DFT results

Task: estimate the r²SCAN result for LiW₃Se₃ (Pmna).
Answer: volume 22.2 A^3/atom

Q: What does r²SCAN give for Pa₂SiSe (R3̄m)?
A: The bulk modulus B is 114 GPa.